Simulation summary

With DFT (PBEsol), we obtain for the (11-20) facet of Ga3InP3Sb (space group #156) (4.0 Å slab) a calculated VBM–CBM gap of 1.69 eV. Calculations on Cu4Ag2Ni (space group #160) with hybrid DFT (HSE06) yield a calculated VBM–CBM gap of 0.00 eV. Calculations on the (010) facet of Ga2PdY (space group #63) (5.0 Å slab) with vdW-DF2 yield a calculated VBM–CBM gap of 0.00 eV. With DFT (PBEsol), we obtain for the (100) surface of Si2CGe (space group Fmm2) (12.2 Å film) a calculated VBM–CBM gap of 0.66 eV.